formula, symmetry, system, method, remark, result, experiment
rhombohedral ScCr₂AlO₆, R3, -, DFT-r2SCAN, -, net magnetic moment 0.60 μB/atom, -
ferrocene (C₁₀H₁₀Fe), P2₁/c, -, r2SCAN+D3(BJ), -, lattice constant a 5.675 Å; lattice constant b 8.014 Å; lattice constant c 9.941 Å; density 1.664 g/cm³; mean distance to the nearest neighbour 1.124 Å; β of the conventional cell 124.8 °, -
orthorhombic La₄PtO₈, Cmmm, at 1.5 GPa, DFT-r2SCAN, -, mean electron effective mass 0.59 m_e, -
monoclinic HfTi₂Zn₂Al₂, Cm, Cm order with 50% unlike pairs, DFT-HSE06, doubtful: it includes the strain energy of another functional's geometry, formation energy -0.31 eV/atom, -
monoclinic OsGaO₄, P2₁/c, +0.5% biaxial strain in the (100) plane, DFT-r2SCAN, -, "density of states within about 0.4 eV of the Fermi level 0.529 states/eV per atom; energy relative to the unstrained cell 0.592 meV/atom; mean in-plane stress, positive in tension 2.148 GPa", -
Si9C7, R3m, at 2 GPa, BEEF-vdW, doubtful, density of states within about 0.4 eV of the Fermi level 0.234 states/eV per atom, -
trigonal Ta₂GeSeTe, P3m1, -, r2SCAN+rVV10, -, volume 22.4 Å³/atom, -
rhombohedral InGaS₃, R3m, -, r2SCAN+rVV10, -, mean electron effective mass 0.26 m_e, -
SrMnSi, P4/nmm, -, DFT-PBEsol, -, density 4.076 g/cm³; mean distance to the nearest neighbour 2.616 Å; lattice constant a 3.929 Å; lattice constant c 9.007 Å; mean distance from the Si site to its 4 nearest neighbours 2.347 Å, -
orthorhombic LaPdSi₂, Cmcm, +0.75% biaxial strain in the (001) plane, DFT-r2SCAN, -, longest distance from Si to its first shell of neighbours 2.489 Å; strain normal to the (001) plane -0.658 %, -
tetragonal Ba₂HfNbSe₆, P4/mmm, -, MACE-MPA-0 (machine-learned potential), -, volume 27.8 Å³/atom, -
triclinic C₁₆H₂₀S₂, P1̄, at 2 GPa, CHGNet 0.3.0+D3(BJ) (machine-learned potential), -, volume 7.6 Å³/atom, -
cubic KNiCl₃, Pm3̄m, -, DFT-r2SCAN, not the ground state; doubtful, bulk modulus 51 GPa, -
α-ruthenocene (C₁₀H₁₀Ru), -, -, TASK, -, hole mass (harmonic mean over directions) 5.838 m_e, -
trigonal Bi₂Se₃, P31c, "+2% biaxial strain in the (10-10) plane, other dimensions held", r2SCAN+rVV10, -, hole mass (harmonic mean over directions) 1.188 m_e, "unstrained Bi2Se3 (R-3m): hole mass = 0.25 m_e (cyclotron mass, B perpendicular to c)"
orthorhombic SnGe₂SiO₈, Cmmm, -1.6% uniaxial strain along [010], mBJ, -, mean electron effective mass 0.32 m_e, -